Simulation summary

Crystal; Space group; Theory; Remark; Energy of mixing from CdPtSi and CdPtGe in the Pnma structure [meV/atom]
Cd4Pt4Si3Ge; Pm; r2SCAN+rVV10; doubtful: it includes the strain energy of another functional's geometry; -0.082